First-principles data

When Tl2SnSb2Se6 [P-3] is calculated with an optimally tuned hybrid with spin-orbit coupling, the calculated VBM–CBM gap is 1.12 eV.